At the PBEsol on HSE06 geometries level, Mg on Al's site next to Mg on Al's site in wurtzite AlN in P63mc (charge 0, spin 1, about Cs symmetry, nucleus: Al with 4 N at 1.89 to 1.90 Å, 5.76 Å from the atom with the most spin) shows a quadrupole coupling eQVzz/h of ²⁷Al of 1.51 MHz and a net spin on the atom (in its Voronoi cell) of -0.002 electrons.
At the PBEsol on HSE06 geometries level, N on O's site next to N on O's site in θ-Al2O3 in C2/m (charge -1, spin 1/2, on the O site with 3 Al at a mean 1.79 Å and the O site with 3 Al at a mean 1.79 Å, about C2h symmetry, nucleus: Al with 3 O at 1.77 to 1.80 Å and 1 N at 1.78 Å, 1.78 Å from the atom with the most spin, mean of 4 alike) (remark: this charge is never the stable one) shows a quadrupole coupling eQVzz/h of ²⁷Al of -8.22 MHz and a net spin on the atom (in its Voronoi cell) of 0.006 electrons.